Relaxed structures from a DFT study of these cases:
- trichloro(cyclopentadienyl)hafnium adsorbed on a disordered RuO2 layer on Ru(0001), with 3.8 OH per nm² (a model of ruthenium's native oxide)
- the reaction HfCpCl3 → Hf(C5H5)Cl2* + Cl* (HfCpCl3 = trichloro(cyclopentadienyl)hafnium) on a disordered RuO2 layer on Ru(0001), with 3.8 OH per nm² (a model of ruthenium's native oxide)
- the reaction O-H* + HfCpCl3 → O-HfCl3* + CpH (HfCpCl3 = trichloro(cyclopentadienyl)hafnium) on a disordered RuO2 layer on Ru(0001), with 3.8 OH per nm² (a model of ruthenium's native oxide)
- the reaction O-H* + HfCpCl3 → O-Hf(C5H5)Cl2* + HCl (HfCpCl3 = trichloro(cyclopentadienyl)hafnium) on a disordered RuO2 layer on Ru(0001), with 3.8 OH per nm² (a model of ruthenium's native oxide)

They can include metastable forms and reference structures, such as a clean host or a free molecule. Learned potentials proposed many of the starting structures, and made any amorphous part.

A slab (Cl3H5HfO35Ru91, net moment 6.8 μB), relaxed in r2SCAN+rVV10 with the first 25 atoms held:
135
Lattice="13.485 0 0 -6.7425 11.6784 0 0 0 30" pbc="T T F"
Ru 1.348 0.779 6
Ru 4.045 0.779 6
Ru 6.742 0.779 6
Ru 9.439 0.779 6
Ru 12.136 0.779 6
Ru 0 3.114 6
Ru 2.697 3.114 6
Ru 5.394 3.114 6
Ru 8.091 3.114 6
Ru 10.788 3.114 6
Ru -1.349 5.45 6
Ru 1.348 5.45 6
Ru 4.045 5.45 6
Ru 6.742 5.45 6
Ru 9.439 5.45 6
Ru -2.697 7.786 6
Ru 0 7.786 6
Ru 2.697 7.786 6
Ru 5.394 7.786 6
Ru 8.091 7.786 6
Ru -4.046 10.121 6
Ru -1.349 10.121 6
Ru 1.348 10.121 6
Ru 4.045 10.121 6
Ru 6.742 10.121 6
Ru 5.387 1.56 8.028
Ru 1.337 3.898 8.025
Ru 4.037 3.903 8.038
Ru 6.737 3.889 8.034
Ru 9.432 3.886 8.02
Ru -2.678 6.219 8.03
Ru -0.024 6.24 8.039
Ru -4.04 8.545 8.037
Ru -1.344 8.567 8.043
Ru 1.357 8.57 8.044
Ru 6.746 8.557 8.018
Ru -5.373 10.92 8.032
Ru -2.703 10.89 8.035
Ru 0.011 1.538 8.082
Ru 8.1 1.548 8.064
Ru 10.781 1.535 8.08
Ru 2.666 1.56 8.071
Ru -1.357 3.9 8.062
Ru 2.73 6.239 8.05
Ru 5.413 6.215 8.071
Ru 8.081 6.235 8.058
Ru 4.074 8.595 8.068
Ru 0.006 10.89 8.066
Ru 2.713 10.882 8.09
Ru 5.391 10.917 8.059
Ru 1.35 5.525 10.025
Ru 6.826 10.261 10.046
Ru 6.683 0.751 10.108
Ru 4.042 0.868 10.105
Ru 5.374 3.093 10.094
Ru 8.118 3.051 10.112
Ru 10.739 3.091 10.062
Ru -0.027 3.189 10.081
Ru 2.619 3.17 10.116
Ru 6.783 5.355 10.138
Ru 9.444 5.417 10.057
Ru -2.686 7.735 10.082
Ru 5.438 7.71 10.139
Ru -0.01 7.796 10.112
Ru 2.78 7.797 10.102
Ru 8.174 7.778 10.12
Ru -3.985 10.061 10.099
Ru -1.304 10.129 10.149
Ru 12.169 0.836 10.196
Ru 9.419 0.857 10.214
Ru -1.302 5.445 10.218
Ru 4.106 5.459 10.153
Ru 1.252 10.018 10.185
Ru 1.308 0.833 10.271
Ru 4.255 10.069 10.282
O 2.612 10.774 11.4
O 8.856 2.232 11.798
O -0.647 4.254 11.795
O -2.739 9.854 11.812
O 6.593 0.59 12.031
O 4.015 1.315 11.982
O 9.533 5.079 11.995
O 1.208 6.068 11.988
O 5.708 7.417 12.041
O 2.287 3.487 12.088
O 8.478 7.659 12.111
O 2.993 7.977 12.063
O 12.03 1.214 12.172
Ru 6.852 8.943 12.227
O 5.131 10.009 12.189
O 1.354 1.064 12.293
Ru 4.159 3.268 12.342
O 6.901 4.825 12.259
Ru 6.577 11.419 12.337
Ru -3.888 11.507 12.338
Ru 6.885 2.482 12.441
O 4.181 5.292 12.373
Ru -2.975 8.002 12.617
Ru -0.247 7.476 12.657
Ru -2.139 5.455 12.787
Ru 1.727 9.41 12.762
Ru -0.821 10.434 12.753
O -5.372 10.274 12.885
Ru 0.887 4.518 13.137
Ru 8.25 5.891 13.241
Ru 2.689 6.447 13.231
Ru 5.792 5.994 13.46
O 5.375 2.763 13.563
O -1.41 8.688 13.554
O 10.998 3.69 13.656
O -0.494 5.825 13.798
O -3.393 6.551 13.837
O 1.296 7.809 13.816
O 0.685 10.586 13.817
O 0.213 3.021 13.929
O -2.431 11.24 13.854
Ru 12.127 2.068 13.974
Ru 9.282 2.853 14.031
H 4.566 0.448 14.156
H 7.77 0.81 14.166
O 10.28 1.168 14.34
O 7.616 1.774 14.265
O 7.153 7.074 14.291
O 12.896 0.124 14.364
O 8.339 4.39 14.447
O 4.293 6.944 14.41
O 2.325 4.869 14.548
Cl 3.355 9.734 14.777
H 6.461 4.279 15.046
O 5.674 4.845 14.968
H 4.244 6.551 15.295
H 1.908 5.157 15.372
Hf 4.626 11.644 15.527
Cl 11.96 2.346 16.359
Cl 4.98 10.786 17.696

A slab (C5Cl2H10HfO35Ru91, net moment 2.9 μB), relaxed in r2SCAN+rVV10 with the first 25 atoms held:
144
Lattice="13.485 0 0 -6.7425 11.6784 0 0 0 30" pbc="T T F"
Ru 1.348 0.779 6
Ru 4.045 0.779 6
Ru 6.742 0.779 6
Ru 9.439 0.779 6
Ru 12.136 0.779 6
Ru 0 3.114 6
Ru 2.697 3.114 6
Ru 5.394 3.114 6
Ru 8.091 3.114 6
Ru 10.788 3.114 6
Ru -1.349 5.45 6
Ru 1.348 5.45 6
Ru 4.045 5.45 6
Ru 6.742 5.45 6
Ru 9.439 5.45 6
Ru -2.697 7.786 6
Ru 0 7.786 6
Ru 2.697 7.786 6
Ru 5.394 7.786 6
Ru 8.091 7.786 6
Ru -4.046 10.121 6
Ru -1.349 10.121 6
Ru 1.348 10.121 6
Ru 4.045 10.121 6
Ru 6.742 10.121 6
Ru 5.384 1.561 8.04
Ru 1.341 3.902 8.033
Ru 4.043 3.898 8.038
Ru 9.431 3.883 8.014
Ru -2.678 6.221 8.037
Ru -0.024 6.24 8.048
Ru 2.717 6.227 8.047
Ru 8.083 6.239 8.049
Ru -4.044 8.548 8.042
Ru -1.345 8.567 8.046
Ru 1.346 8.568 8.026
Ru 6.745 8.557 8.015
Ru -5.376 10.918 8.034
Ru -2.708 10.894 8.044
Ru 0.009 1.543 8.068
Ru 10.778 1.539 8.065
Ru 2.673 1.563 8.079
Ru 8.094 1.552 8.072
Ru -1.351 3.902 8.055
Ru 6.741 3.876 8.055
Ru 5.401 6.218 8.064
Ru 4.074 8.594 8.063
Ru -0.007 10.894 8.055
Ru 2.709 10.883 8.096
Ru 5.384 10.914 8.063
Ru 10.742 3.089 10.048
Ru 9.422 5.403 10.049
Ru 6.816 10.239 10.046
Ru 6.672 0.744 10.121
Ru 4.037 0.869 10.144
Ru 5.355 3.094 10.12
Ru 8.133 3.067 10.129
Ru -0.018 3.169 10.074
Ru 2.615 3.159 10.145
Ru 6.764 5.384 10.11
Ru 1.345 5.524 10.056
Ru 4.086 5.46 10.148
Ru -2.698 7.736 10.092
Ru 5.422 7.705 10.143
Ru -0.009 7.792 10.119
Ru 2.751 7.799 10.069
Ru 8.154 7.783 10.129
Ru 1.238 10.021 10.136
Ru -3.993 10.061 10.108
Ru -1.319 10.12 10.146
Ru 1.305 0.824 10.217
Ru 12.166 0.82 10.157
Ru 9.435 0.851 10.205
Ru -1.311 5.46 10.23
Ru 4.237 10.071 10.277
O 2.564 10.752 11.397
O -0.831 4.139 11.754
O -2.789 9.857 11.833
O 8.956 2.182 11.879
O 6.538 0.47 12.043
O 4.017 1.325 12.046
O 9.426 5.027 11.973
O 1.23 5.939 12.049
O 2.924 8.021 12.027
O 11.988 1.206 12.126
O 2.2 3.399 12.106
O 6.771 5.008 12.134
O 5.618 7.471 12.068
O 8.394 7.661 12.156
Ru 6.798 8.979 12.236
O 5.068 10.027 12.209
O 1.315 1.026 12.253
Ru 6.515 11.431 12.348
Ru 6.962 2.303 12.397
Ru 4.076 3.288 12.374
O 4.098 5.329 12.358
Ru -3.91 11.52 12.377
Ru -0.26 7.358 12.638
Ru -3.047 7.98 12.617
Ru -2.258 5.395 12.747
Ru 1.625 9.398 12.677
Ru -0.88 10.424 12.844
O -5.429 10.297 12.902
Ru 0.691 4.299 13.114
Ru 8.148 5.877 13.202
Ru 2.707 6.544 13.234
Ru 5.697 6.09 13.416
O 5.51 2.861 13.518
O -1.445 8.594 13.507
O -0.58 5.705 13.74
O 10.936 3.761 13.837
O -3.482 6.494 13.811
O 1.267 7.807 13.804
Ru 11.774 2.01 13.913
O 0.618 10.405 13.867
O -2.568 11.127 13.916
Ru 9.369 2.532 13.981
O 0.002 2.855 14.029
O 10.221 0.874 14.09
O 7.61 1.694 14.18
O 8.087 4.146 14.17
O 12.782 0.234 14.337
O 2.144 4.931 14.426
O 7.135 6.946 14.4
O 4.254 7.147 14.416
H 4.408 0.233 14.452
H 5.357 11.3 14.647
O 5.522 4.82 15.021
H 1.717 5.201 15.249
Hf 6.692 3.188 15.382
H 4.157 6.923 15.353
H 5.459 5.381 15.827
Cl 5.234 1.446 16.256
Cl 9.248 2.637 16.331
H 8.528 5.31 17.068
H 6.86 7.386 17.078
C 7.474 5.27 17.299
C 6.596 6.371 17.334
C 6.733 4.105 17.661
C 5.324 5.912 17.742
H 4.447 6.527 17.9
H 7.163 3.178 18.027
C 5.402 4.529 17.962
H 4.603 3.882 18.29

A slab (C5Cl3H11HfO35Ru91, net moment 2.3 μB), relaxed in r2SCAN+rVV10 with the first 25 atoms held:
146
Lattice="13.485 0 0 -6.7425 11.6784 0 0 0 30" pbc="T T F"
Ru 1.348 0.779 6
Ru 4.045 0.779 6
Ru 6.742 0.779 6
Ru 9.44 0.779 6
Ru 12.136 0.779 6
Ru 0 3.114 6
Ru 2.697 3.114 6
Ru 5.394 3.114 6
Ru 8.091 3.114 6
Ru 10.788 3.114 6
Ru -1.348 5.45 6
Ru 1.348 5.45 6
Ru 4.045 5.45 6
Ru 6.742 5.45 6
Ru 9.44 5.45 6
Ru -2.697 7.786 6
Ru 0 7.786 6
Ru 2.697 7.786 6
Ru 5.394 7.786 6
Ru 8.091 7.786 6
Ru -4.045 10.121 6
Ru -1.348 10.121 6
Ru 1.348 10.121 6
Ru 4.045 10.121 6
Ru 6.742 10.121 6
Ru 2.676 1.574 8.049
Ru 5.39 1.568 8.044
Ru 1.338 3.895 8.017
Ru 4.036 3.895 8.045
Ru 9.431 3.879 8.018
Ru -2.682 6.226 8.034
Ru -0.022 6.243 8.029
Ru 2.73 6.235 8.048
Ru 1.354 8.565 8.023
Ru 6.746 8.559 8.02
Ru -5.381 10.9 8.034
Ru -2.697 10.902 8.041
Ru -0.001 10.902 8.049
Ru -0.003 1.539 8.059
Ru 10.785 1.538 8.073
Ru 8.098 1.551 8.066
Ru -1.363 3.893 8.053
Ru 6.742 3.881 8.06
Ru 5.404 6.207 8.071
Ru 8.076 6.237 8.057
Ru -4.045 8.554 8.077
Ru -1.354 8.567 8.053
Ru 4.071 8.589 8.07
Ru 2.719 10.891 8.094
Ru 5.398 10.908 8.086
Ru 9.43 5.414 10.043
Ru 1.346 5.511 10.016
Ru 1.347 0.771 10.1
Ru 4.016 0.824 10.084
Ru 6.684 0.755 10.114
Ru 2.599 3.149 10.134
Ru 5.373 3.087 10.128
Ru 8.092 3.057 10.121
Ru 10.747 3.087 10.055
Ru -0.034 3.183 10.062
Ru 6.759 5.361 10.137
Ru -2.67 7.728 10.134
Ru 5.423 7.69 10.14
Ru -0.004 7.801 10.106
Ru 2.772 7.782 10.1
Ru 8.144 7.768 10.147
Ru 1.259 10.031 10.122
Ru -3.964 10.104 10.119
Ru -1.297 10.146 10.109
Ru 6.828 10.205 10.09
Ru 9.431 0.847 10.197
Ru 12.176 0.819 10.196
Ru -1.301 5.424 10.158
Ru 4.085 5.429 10.154
Ru 4.239 10.042 10.293
O 2.605 10.765 11.375
O -0.588 4.196 11.772
O 8.853 2.161 11.947
O -3.038 10.044 11.944
O 6.546 0.515 12.024
O 9.423 5.093 11.956
O 1.197 6.001 11.982
O 1.274 0.795 12.096
O 3.895 1.15 12.055
O 2.177 3.368 12.111
O 5.644 7.369 12.055
O 2.986 7.894 12.069
O 11.842 1.089 12.203
O 6.823 4.807 12.248
O 8.331 7.637 12.173
Ru 6.759 8.917 12.297
O 4.99 9.917 12.258
Ru 6.832 2.391 12.442
Ru 4.032 3.128 12.362
O 4.098 5.207 12.405
Ru 6.43 11.314 12.423
Ru -0.291 7.428 12.59
Ru -3.185 8.124 12.628
Ru 1.678 9.324 12.606
Ru -2.229 5.492 12.68
Ru -0.86 10.402 12.737
Ru -3.951 11.571 12.967
O -5.573 10.224 13.144
Ru 0.809 4.489 13.164
Ru 2.615 6.41 13.245
O 10.939 3.694 13.317
Ru 8.168 5.839 13.269
Ru 5.7 5.963 13.432
O -1.497 8.639 13.427
O 5.323 2.664 13.568
O -0.587 5.805 13.732
O 1.238 7.79 13.749
O 0.72 10.49 13.717
Ru 11.995 2.093 13.828
Ru 9.266 2.775 13.777
O -3.45 6.555 13.763
H 7.755 0.704 14.101
O 0.041 3.011 14.077
O -2.289 11.068 14.051
O 7.63 1.668 14.219
O 8.345 4.249 14.331
O 12.81 0.305 14.388
O 7.058 6.932 14.389
O 4.195 6.887 14.547
H 4.703 0.163 14.577
O 2.214 4.994 14.743
H 0.185 0.458 14.824
Cl 2.32 1.194 14.83
H 5.574 3.814 14.813
H 4.307 7.822 14.773
O 10.49 1.938 14.907
O 5.382 4.749 15.009
H 1.634 5.479 15.366
H 4.423 2.412 16.209
Hf 4.05 5.516 16.434
Cl 2.169 7.042 16.844
H 1.957 3.203 16.854
C 4.175 3.103 17
C 2.867 3.519 17.342
Cl 5.634 7.068 17.265
H 6.161 3.699 17.812
C 5.085 3.771 17.851
C 2.969 4.434 18.417
C 4.337 4.591 18.729
H 2.15 4.951 18.887
H 4.744 5.25 19.478

A slab (H6O35Ru91, net moment 2.9 μB), relaxed in r2SCAN+rVV10 with the first 25 atoms held:
132
Lattice="13.485 0 0 -6.7425 11.6784 0 0 0 30" pbc="T T F"
Ru 1.348 0.779 6
Ru 4.045 0.779 6
Ru 6.742 0.779 6
Ru 9.44 0.779 6
Ru 12.136 0.779 6
Ru 0 3.114 6
Ru 2.697 3.114 6
Ru 5.394 3.114 6
Ru 8.091 3.114 6
Ru 10.788 3.114 6
Ru -1.348 5.45 6
Ru 1.348 5.45 6
Ru 4.045 5.45 6
Ru 6.742 5.45 6
Ru 9.44 5.45 6
Ru -2.697 7.786 6
Ru 0 7.786 6
Ru 2.697 7.786 6
Ru 5.394 7.786 6
Ru 8.091 7.786 6
Ru -4.045 10.121 6
Ru -1.348 10.121 6
Ru 1.348 10.121 6
Ru 4.045 10.121 6
Ru 6.742 10.121 6
Ru 5.386 1.561 8.029
Ru 1.338 3.897 8.025
Ru 4.034 3.901 8.041
Ru 9.432 3.879 8.014
Ru -2.68 6.225 8.023
Ru -0.019 6.245 8.033
Ru -4.043 8.545 8.039
Ru 1.354 8.567 8.036
Ru 6.743 8.558 8.016
Ru -5.372 10.916 8.037
Ru -2.7 10.889 8.038
Ru 0.005 1.536 8.071
Ru 8.099 1.548 8.067
Ru 10.782 1.544 8.075
Ru 2.665 1.565 8.074
Ru -1.36 3.895 8.058
Ru 6.745 3.881 8.061
Ru 2.731 6.236 8.052
Ru 5.41 6.208 8.073
Ru 8.074 6.237 8.054
Ru -1.345 8.57 8.051
Ru 4.072 8.59 8.067
Ru 0 10.893 8.059
Ru 2.715 10.889 8.104
Ru 5.393 10.914 8.068
Ru 9.438 5.42 10.035
Ru 1.345 5.526 10.025
Ru 6.683 0.755 10.112
Ru 4.033 0.872 10.099
Ru 5.387 3.088 10.107
Ru 8.094 3.059 10.115
Ru 10.741 3.093 10.059
Ru -0.032 3.19 10.077
Ru 2.599 3.169 10.138
Ru 6.773 5.362 10.146
Ru -2.688 7.739 10.088
Ru 5.43 7.698 10.14
Ru -0.014 7.797 10.113
Ru 2.776 7.793 10.1
Ru 8.167 7.782 10.123
Ru 1.251 10.028 10.147
Ru -3.991 10.066 10.101
Ru 6.827 10.25 10.061
Ru 1.307 0.83 10.229
Ru 12.164 0.811 10.188
Ru 9.432 0.853 10.203
Ru -1.301 5.439 10.169
Ru 4.103 5.455 10.159
Ru -1.299 10.127 10.158
Ru 4.256 10.05 10.284
O 2.609 10.77 11.385
O -0.59 4.275 11.774
O -2.705 9.898 11.818
O 6.572 0.577 12.037
O 3.99 1.312 11.974
O 8.876 2.191 11.955
O 9.498 5.121 11.954
O 1.2 6.084 11.992
O 5.7 7.396 12.041
O 2.241 3.475 12.105
O 8.466 7.666 12.118
O 2.991 7.975 12.077
O 11.897 1.1 12.211
Ru 6.835 8.927 12.246
O 5.088 9.955 12.242
O 1.299 1.022 12.263
Ru 4.113 3.274 12.341
O 6.885 4.809 12.28
Ru -3.911 11.508 12.341
O 4.165 5.291 12.396
Ru 6.529 11.357 12.374
Ru 6.852 2.474 12.458
Ru -2.988 8.051 12.627
Ru -2.154 5.512 12.709
Ru -0.265 7.496 12.67
Ru 1.685 9.382 12.669
Ru -0.802 10.453 12.79
O -5.39 10.262 12.921
Ru 0.864 4.559 13.157
Ru 2.668 6.449 13.245
O 10.99 3.689 13.299
Ru 8.247 5.885 13.251
Ru 5.792 5.989 13.481
O 5.33 2.746 13.556
O -1.421 8.709 13.582
Ru 12.062 2.108 13.814
Ru 9.313 2.803 13.775
O -0.541 5.84 13.779
O -3.392 6.553 13.812
O 1.305 7.834 13.818
O 0.765 10.57 13.8
O -2.453 11.266 13.867
H 4.538 0.482 14.15
H 7.743 0.785 14.137
O 0.127 3.022 14.054
O 7.648 1.756 14.232
O 8.433 4.309 14.335
O 7.126 7.086 14.299
O 12.899 0.299 14.375
O 4.259 6.992 14.418
H 4.393 7.95 14.388
O 2.324 4.883 14.558
H 0.245 0.439 14.849
O 10.554 1.946 14.885
O 5.707 4.803 14.949
H 6.457 4.183 14.967
H 2.001 5.194 15.414

A slab (C5Cl2H10HfO35Ru91, net moment 7.4 μB), relaxed in r2SCAN+rVV10 with the first 25 atoms held:
144
Lattice="13.485 0 0 -6.7425 11.6784 0 0 0 30" pbc="T T F"
Ru 1.348 0.779 6
Ru 4.045 0.779 6
Ru 6.742 0.779 6
Ru 9.44 0.779 6
Ru 12.136 0.779 6
Ru 0 3.114 6
Ru 2.697 3.114 6
Ru 5.394 3.114 6
Ru 8.091 3.114 6
Ru 10.788 3.114 6
Ru -1.348 5.45 6
Ru 1.348 5.45 6
Ru 4.045 5.45 6
Ru 6.742 5.45 6
Ru 9.44 5.45 6
Ru -2.697 7.786 6
Ru 0 7.786 6
Ru 2.697 7.786 6
Ru 5.394 7.786 6
Ru 8.091 7.786 6
Ru -4.045 10.121 6
Ru -1.348 10.121 6
Ru 1.348 10.121 6
Ru 4.045 10.121 6
Ru 6.742 10.121 6
Ru 5.387 1.561 8.027
Ru 1.337 3.897 8.026
Ru 4.037 3.904 8.039
Ru 6.737 3.888 8.035
Ru 9.432 3.886 8.021
Ru -2.678 6.219 8.029
Ru -0.025 6.24 8.039
Ru 2.731 6.239 8.049
Ru -4.041 8.544 8.037
Ru -1.345 8.567 8.042
Ru 1.356 8.569 8.043
Ru 6.746 8.557 8.018
Ru -5.373 10.92 8.032
Ru -2.704 10.891 8.035
Ru 0.009 1.539 8.083
Ru 10.782 1.535 8.08
Ru 2.667 1.561 8.07
Ru 8.1 1.55 8.064
Ru -1.356 3.9 8.063
Ru 5.413 6.215 8.071
Ru 8.081 6.235 8.057
Ru 4.074 8.595 8.069
Ru 0.005 10.891 8.064
Ru 2.714 10.883 8.091
Ru 5.391 10.918 8.06
Ru 1.349 5.524 10.023
Ru 6.826 10.262 10.047
Ru 6.681 0.749 10.106
Ru 4.042 0.867 10.103
Ru 5.371 3.094 10.095
Ru 8.119 3.052 10.116
Ru 10.739 3.09 10.063
Ru -0.027 3.189 10.084
Ru 2.622 3.173 10.116
Ru 6.783 5.356 10.138
Ru 9.443 5.416 10.057
Ru -2.688 7.733 10.081
Ru 5.436 7.709 10.14
Ru -0.012 7.797 10.11
Ru 2.778 7.799 10.102
Ru 8.175 7.776 10.12
Ru -3.985 10.059 10.1
Ru -1.305 10.13 10.144
Ru 12.17 0.836 10.203
Ru 9.419 0.858 10.215
Ru -1.302 5.449 10.222
Ru 4.108 5.459 10.153
Ru 1.251 10.019 10.178
Ru 1.309 0.834 10.258
Ru 4.255 10.068 10.283
O 2.606 10.778 11.398
O 8.85 2.229 11.807
O -0.65 4.259 11.796
O -2.752 9.841 11.818
O 6.582 0.57 12.026
O 4.014 1.312 11.98
O 9.532 5.073 11.994
O 1.209 6.07 11.983
O 5.708 7.418 12.045
O 2.294 3.488 12.085
O 8.475 7.648 12.115
O 2.99 7.992 12.067
O 12.019 1.203 12.186
O 6.896 4.831 12.25
Ru 6.859 8.941 12.223
O 5.134 9.999 12.196
O 1.353 1.058 12.28
Ru 4.166 3.261 12.35
Ru 6.574 11.414 12.34
Ru -3.889 11.505 12.337
Ru 6.887 2.452 12.445
O 4.188 5.288 12.373
Ru -2.983 7.988 12.62
Ru -0.251 7.475 12.655
Ru -2.139 5.451 12.788
Ru 1.709 9.419 12.754
Ru -0.843 10.42 12.751
O -5.371 10.271 12.894
Ru 0.892 4.526 13.136
Ru 8.251 5.873 13.246
Ru 2.688 6.445 13.221
Ru 5.792 5.994 13.462
O 5.383 2.738 13.569
O -1.421 8.677 13.562
O 11.014 3.69 13.67
O -0.494 5.828 13.799
O -3.399 6.535 13.845
O 1.293 7.815 13.813
O 0.657 10.58 13.821
O 0.225 3.017 13.921
O -2.442 11.243 13.862
Ru 12.141 2.058 13.984
H 4.568 0.457 14.133
Ru 9.345 2.784 14.064
H 7.779 0.761 14.155
O 7.654 1.729 14.254
O 7.16 7.068 14.302
O 12.944 0.169 14.354
O 8.338 4.318 14.384
O 4.268 6.958 14.412
H 4.339 7.928 14.385
O 10.368 1.128 14.47
O 2.367 4.842 14.511
Cl 3.328 9.846 14.719
O 5.699 4.82 14.942
H 6.477 4.234 14.965
H 2.032 5.137 15.368
Hf 4.812 11.619 15.687
H 7.51 9.933 16.147
Cl 11.983 2.416 16.38
H 5.277 8.487 16.396
C 6.654 10.193 16.752
C 5.465 9.444 16.859
C 6.501 11.368 17.517
H 0.481 0.485 17.611
C 4.571 10.149 17.71
H 3.578 9.828 17.988
C 5.214 11.337 18.12
H 11.546 0.417 18.77

A slab (C5Cl2H10HfO35Ru91, net moment 7.2 μB), relaxed in r2SCAN+rVV10 with the first 25 atoms held:
144
Lattice="13.485 0 0 -6.7425 11.6784 0 0 0 30" pbc="T T F"
Ru 1.348 0.779 6
Ru 4.045 0.779 6
Ru 6.742 0.779 6
Ru 9.44 0.779 6
Ru 12.136 0.779 6
Ru 0 3.114 6
Ru 2.697 3.114 6
Ru 5.394 3.114 6
Ru 8.091 3.114 6
Ru 10.788 3.114 6
Ru -1.348 5.45 6
Ru 1.348 5.45 6
Ru 4.045 5.45 6
Ru 6.742 5.45 6
Ru 9.44 5.45 6
Ru -2.697 7.786 6
Ru 0 7.786 6
Ru 2.697 7.786 6
Ru 5.394 7.786 6
Ru 8.091 7.786 6
Ru -4.045 10.121 6
Ru -1.348 10.121 6
Ru 1.348 10.121 6
Ru 4.045 10.121 6
Ru 6.742 10.121 6
Ru 5.387 1.561 8.027
Ru 1.338 3.899 8.026
Ru 4.037 3.904 8.039
Ru 6.737 3.888 8.035
Ru 9.432 3.885 8.021
Ru -2.678 6.22 8.029
Ru -0.024 6.24 8.04
Ru -4.041 8.544 8.038
Ru -1.346 8.566 8.042
Ru 1.356 8.57 8.044
Ru 6.746 8.556 8.018
Ru -5.372 10.92 8.031
Ru -2.704 10.891 8.034
Ru 0.01 1.538 8.081
Ru 10.781 1.536 8.079
Ru 2.666 1.561 8.07
Ru 8.1 1.55 8.064
Ru -1.356 3.9 8.062
Ru 2.73 6.24 8.051
Ru 5.412 6.216 8.072
Ru 8.081 6.235 8.057
Ru 4.075 8.594 8.07
Ru 0.006 10.891 8.064
Ru 2.713 10.883 8.089
Ru 5.391 10.918 8.059
Ru 1.35 5.526 10.027
Ru 6.827 10.258 10.043
Ru 6.681 0.749 10.106
Ru 4.041 0.867 10.102
Ru 5.371 3.094 10.094
Ru 8.118 3.052 10.116
Ru 10.74 3.091 10.062
Ru -0.027 3.189 10.081
Ru 2.622 3.172 10.117
Ru 6.782 5.355 10.137
Ru 9.443 5.415 10.055
Ru -2.689 7.732 10.082
Ru 5.436 7.708 10.145
Ru -0.012 7.798 10.111
Ru 2.779 7.799 10.104
Ru 8.173 7.777 10.123
Ru -3.981 10.058 10.1
Ru -1.305 10.131 10.14
Ru 12.169 0.836 10.196
Ru 9.419 0.857 10.213
Ru -1.302 5.448 10.22
Ru 4.106 5.459 10.155
Ru 1.251 10.019 10.18
Ru 1.308 0.833 10.265
Ru 4.254 10.071 10.282
O 2.607 10.779 11.398
O 8.848 2.226 11.806
O -0.645 4.258 11.792
O -2.759 9.838 11.819
O 6.582 0.564 12.026
O 4.013 1.312 11.98
O 9.534 5.073 11.99
O 1.205 6.078 11.989
O 2.292 3.492 12.091
O 5.701 7.419 12.051
O 8.468 7.646 12.119
O 2.99 7.988 12.066
O 12.023 1.208 12.174
O 6.891 4.832 12.245
Ru 6.849 8.942 12.226
O 5.133 10.009 12.186
O 1.355 1.065 12.285
Ru 4.162 3.263 12.35
Ru 6.578 11.418 12.333
Ru -3.891 11.505 12.337
Ru 6.885 2.444 12.445
O 4.178 5.292 12.385
Ru -2.988 7.986 12.622
Ru -0.257 7.48 12.658
Ru -0.844 10.413 12.748
Ru -2.14 5.447 12.789
Ru 1.716 9.422 12.762
O -5.373 10.27 12.893
Ru 0.885 4.526 13.137
Ru 8.25 5.868 13.241
Ru 2.685 6.458 13.234
Ru 5.792 5.988 13.464
O 5.382 2.736 13.567
O -1.429 8.676 13.567
O 11.004 3.686 13.667
O -0.497 5.826 13.803
O -3.399 6.53 13.846
O 1.289 7.82 13.818
O 0.65 10.576 13.824
O 0.207 3.023 13.912
O -2.439 11.244 13.861
Ru 12.134 2.053 13.98
H 4.575 0.459 14.126
Ru 9.334 2.782 14.058
H 7.778 0.755 14.158
O 12.929 0.169 14.335
O 7.648 1.722 14.258
O 7.163 7.046 14.313
O 10.355 1.121 14.421
O 8.332 4.315 14.385
O 4.288 6.91 14.458
O 2.3 4.895 14.571
Cl 3.322 9.821 14.676
H 6.452 4.237 15.015
O 5.681 4.827 14.971
H 4.22 6.379 15.268
H 1.845 5.213 15.364
Hf 4.774 11.584 15.644
H 5.439 8.504 16.118
H 7.572 10.105 16.138
Cl 11.943 2.383 16.376
C 5.541 9.409 16.698
C 6.672 10.249 16.717
C 4.556 9.977 17.552
C 6.39 11.349 17.552
H 0.302 0.506 17.745
H 3.575 9.57 17.744
C 5.079 11.179 18.076
H 11.321 0.174 18.757
